r²SCAN gives Sn3Si6C [Imm2] (at 1 GPa) a longest center-to-vertex distance in the Sn coordination polyhedron of 2.557 Å and a (V − V_0)/V_0 of -1.197 %.